DFT results

We ran LDA on PdTeSe [Pmn21] and found that its DOS within ~0.2 eV of E_F is 0.593 states/eV per atom. When AgSnSb [F-43m] is calculated with vdW-DF-cx, the lowest zone-center optical phonon frequency (negative if imaginary) is 64.99 1/cm. We ran PBEsol on Mg4AlGaO7 [P63/mmc] and found that its reciprocal of the direction-averaged inverse hole effective mass is 5.823 m₀. We ran LMBJ on Sn2Si5C [I-4] (+2.4% biaxial strain in the (001) plane) and found that its theoretical bandgap is 0.42 eV.